Compound & System & Theory & Remark & Result \\
\hline
single gas-phase pair of neutral Ne and Kr atoms & lowest-lying state found, measured from the free-atom dissociation limit & scalar-relativistic MP2 & the same calculation in r2SCAN missed its lab check on noble gases' repulsion below 80 eV & interaction potential at an internuclear distance of 0.15 Å 11868.8 eV; interaction potential at an internuclear distance of 0.2 Å 6944.8 eV; interaction potential at an internuclear distance of 0.25 Å 4405.1 eV; interaction potential at an internuclear distance of 0.3 Å 2895.4 eV; interaction potential at an internuclear distance of 0.35 Å 1971.1 eV; interaction potential at an internuclear distance of 0.4 Å 1388.2 eV \\
an isolated pair of neutral F and Ca atoms & lowest electronic state found, relative to the separate atoms & scalar-relativistic PBE0 & not checked against measurements & interaction potential at an internuclear distance of 0.4 Å 841.9 eV; interaction potential at an internuclear distance of 0.45 Å 631.5 eV; interaction potential at an internuclear distance of 0.5 Å 471.0 eV; interaction potential at an internuclear distance of 0.6 Å 257.8 eV; interaction potential at an internuclear distance of 0.7 Å 143.4 eV; interaction potential at an internuclear distance of 0.8 Å 82.63 eV \\
single gas-phase pair of neutral Co and Cd atoms & lowest-lying state found, measured from the free-atom dissociation limit & scalar-relativistic CCSD(T) & not checked against measurements; less sure, as one determinant describes the pair poorly & interaction potential at an internuclear distance of 1.3 Å 41.21 eV; interaction potential at an internuclear distance of 1.4 Å 27.44 eV \\
an isolated pair of neutral Si and Mn atoms & lowest electronic state found, relative to the separate atoms & scalar-relativistic ωB97M-V & not checked against measurements & interaction potential at an internuclear distance of 0.15 Å 11841.0 eV; interaction potential at an internuclear distance of 0.2 Å 6776.9 eV; interaction potential at an internuclear distance of 0.25 Å 4329.1 eV; interaction potential at an internuclear distance of 0.3 Å 2871.6 eV; interaction potential at an internuclear distance of 0.35 Å 1939.9 eV; interaction potential at an internuclear distance of 0.4 Å 1355.0 eV \\
single gas-phase pair of neutral Ag and Pt atoms & lowest-lying state found, measured from the free-atom dissociation limit & scalar-relativistic Hartree-Fock & not checked against measurements; lacks spin-orbit coupling, which matters here & interaction potential at an internuclear distance of 1.8 Å 9.160 eV; interaction potential at an internuclear distance of 2 Å 3.329 eV; interaction potential at an internuclear distance of 2.2 Å 0.680 eV; interaction potential at an internuclear distance of 2.4 Å -0.410 eV \\
single gas-phase pair of neutral Ti and Zn atoms & lowest-lying state found, measured from the free-atom dissociation limit & scalar-relativistic r²SCAN & not checked against measurements; r2SCAN's free Ti atom has a configuration that isn't the lowest in CCSD(T) & interaction potential at an internuclear distance of 1.5 Å 10.72 eV; interaction potential at an internuclear distance of 1.6 Å 7.220 eV; interaction potential at an internuclear distance of 1.8 Å 3.115 eV; interaction potential at an internuclear distance of 2 Å 1.073 eV; interaction potential at an internuclear distance of 2.2 Å 0.071 eV; interaction potential at an internuclear distance of 2.4 Å -0.373 eV \\
free pair of neutral bromine atoms & lowest-lying state found, measured from the free-atom dissociation limit & scalar-relativistic LDA & not checked against measurements & interaction potential at an internuclear distance of 0.3 Å 7881.7 eV; interaction potential at an internuclear distance of 0.35 Å 5305.6 eV; interaction potential at an internuclear distance of 0.4 Å 3699.5 eV; interaction potential at an internuclear distance of 0.45 Å 2634.1 eV; interaction potential at an internuclear distance of 0.5 Å 1938.8 eV; interaction potential at an internuclear distance of 0.6 Å 1090.7 eV \\
single gas-phase pair of neutral As and Te atoms & lowest-lying state found, measured from the free-atom dissociation limit & scalar-relativistic CCSD(T) & not checked against measurements & interaction potential at an internuclear distance of 0.8 Å 513.3 eV; interaction potential at an internuclear distance of 0.9 Å 313.7 eV; interaction potential at an internuclear distance of 1 Å 196.3 eV; interaction potential at an internuclear distance of 1.1 Å 126.3 eV; interaction potential at an internuclear distance of 1.2 Å 83.02 eV; interaction potential at an internuclear distance of 1.3 Å 54.93 eV \\